Simulation summary

We ran r2SCAN on SrBaAsCl in R3m (remark: without LO-TO splitting) and found that its highest optical phonon frequency at Γ is 161 cm^-1.
We ran PBEsol on LiSc₂NbO₆ in R3 (remark: without LO-TO splitting) and found that its highest optical phonon frequency at Γ is 720 cm^-1.
When ordered IrPTe₀.₇₅S₀.₂₅ in R3 (-3% biaxial strain in the (0001) plane) is calculated with r2SCAN (remark: without LO-TO splitting), the highest optical phonon frequency at Γ is 426 cm^-1.
We ran PET-MAD-S 1.6 (machine-learned potential) on MoN₂ in Fd3̄m (remark: without LO-TO splitting) and found that its highest optical phonon frequency at Γ is 1245 cm^-1.
We ran rVV10 on ordered InTe₀.₂₅Se₀.₂₅S₀.₅ in R3m (remark: without LO-TO splitting) and found that its highest optical phonon frequency at Γ is 241 cm^-1.
When Cu₃AsSe₄ in P4̄3m is calculated with LDA (remark: without LO-TO splitting), the highest optical phonon frequency at Γ is 230 cm^-1.
We ran PBEsol on CuPt-ordered Ga₀.₅Al₀.₅As in R3m (at 0.5 GPa) (remark: without LO-TO splitting) and found that its highest optical phonon frequency at Γ is 361 cm^-1.
We ran PBEsol on YZnBC in P4/nmm (remark: without LO-TO splitting) and found that its highest optical phonon frequency at Γ is 1193 cm^-1.
When Rh₂CuPb in Fm3̄m is calculated with PBEsol (remark: without LO-TO splitting), the highest optical phonon frequency at Γ is 189 cm^-1.
When ordered Zn₀.₅Cd₀.₂₅Hg₀.₂₅S₀.₇₅Se₀.₂₅ in Amm2 (+0.75% biaxial strain in the (100) plane) is calculated with Stillinger-Weber (force field) (remark: without LO-TO splitting), the highest optical phonon frequency at Γ is 428 cm^-1.
When SrAg₂GaGe in Imm2 is calculated with PBEsol (remark: without LO-TO splitting), the highest optical phonon frequency at Γ is 208 cm^-1.
We ran PBEsol on La₃In₂ in I4/mmm (remark: without LO-TO splitting) and found that its highest optical phonon frequency at Γ is 112 cm^-1.
When ordered Sn₀.₂₅Si₀.₇₅ in R3m is calculated with GFN1-xTB (tight binding) (remark: without LO-TO splitting), the highest optical phonon frequency at Γ is 463 cm^-1.
We ran r2SCAN on MnCdSe2 in R-3m (on the lattice of MnHgSe2) (remark: without LO-TO splitting) and found that its highest optical phonon frequency at Γ is 291 cm^-1.
When NbSe2 in P63/mmc is calculated with HSE06+D3(BJ) (remark: without LO-TO splitting), the highest optical phonon frequency at Γ is 340 cm^-1.
We ran HSE06 on Ti₃Zn₂Ga in P4/mmm (remark: without LO-TO splitting) and found that its highest optical phonon frequency at Γ is 251 cm^-1.
When MnPd₂Pb in Fm3̄m (+2.4% biaxial strain in the (001) plane) is calculated with AM05 (remark: without LO-TO splitting), the highest optical phonon frequency at Γ is 170 cm^-1.
We ran r2SCAN on BaMgBO3F in P-6 (remark: without LO-TO splitting) and found that its highest optical phonon frequency at Γ is 1244 cm^-1.
When L12 ScRh₃ is calculated with HSE06 (remark: without LO-TO splitting), the highest optical phonon frequency at Γ is 242 cm^-1.
We ran HSE06+D3 on HBr phase III in Cmc2₁ (at 1.5 GPa) (remark: without LO-TO splitting) and found that its highest optical phonon frequency at Γ is 2371 cm^-1.
When RhPdAg4 in Pmmm is calculated with HSE06 (remark: without LO-TO splitting), the highest optical phonon frequency at Γ is 181 cm^-1.
When BaNiCu2 in R3m is calculated with HSE06 (remark: without LO-TO splitting), the highest optical phonon frequency at Γ is 217 cm^-1.
We ran r2SCAN on Ti₆O in P3̄1m (+2.4% uniaxial strain along [0001]) (remark: without LO-TO splitting) and found that its highest optical phonon frequency at Γ is 490 cm^-1.
When half-Heusler MgPtSb (-1% biaxial strain in the (110) plane) is calculated with r2SCAN (remark: without LO-TO splitting), the highest optical phonon frequency at Γ is 249 cm^-1.